First-principles data

Task: estimate the ωB97X-D3(BJ) result for the reactant complex of the gas-phase ligand exchange Sb(N(CH3)2)3 + AlH3 → SbH(N(CH3)2)2 + AlH2(N(CH3)2) (total electron spin 0).
Answer: r_Sb–N (bond cleaved in the reaction) 2.14 Å, antimony-nitrogen bond order from Mayer analysis for the bond that the reaction breaks 0.63, r_Al–H (bond cleaved in the reaction) 1.62 Å, aluminum-hydrogen bond order from Mayer analysis for the bond that the reaction breaks 0.87, Sb-H bond distance (bond that forms during the reaction) 2.78 Å and Mayer bond index of the Sb-H bond that the reaction creates 0.09